Simulation summary

DFT (r2SCAN) predicts that a (001) slab of yttrium telluride (Y2Te3) in Fddd (19.3 Å thick film) has a CBM depth below vacuum of 3.98 eV.